Calculated properties

single Nb atom on freestanding InSe monolayer with one Se vacancy in the top Se layer, where it lands from above
functional: r2SCAN+rVV10
remark: this method missed its lab check
z − z_mid, with z_mid the mid-plane of the sheet: 3.11 Å

Cd single atom on a free-standing 1H-WSe2 monolayer with a single O-for-Se substitution in the top Se layer, where it lands from below
functional: r2SCAN+rVV10
remark: this method missed its lab check
z − z_mid, with z_mid the mid-plane of the sheet: -4.69 Å

Cd single atom on a free-standing 1H-MoSe2 monolayer with a single O-for-Se substitution in the top Se layer, at the transition state for passing through
functional: r2SCAN+rVV10
z − z_mid, with z_mid the mid-plane of the sheet: -0.39 Å
Bader charge on the Cd atom: 0.56 e
Hirshfeld magnetic moment of Cd: 0.00 Bohr magnetons
spin moment of the whole cell (N↑ − N↓): 0.0 Bohr magnetons
shortest Cd–O distance d_min: 2.22 Å
shortest Cd–Se distance d_min: 2.50 Å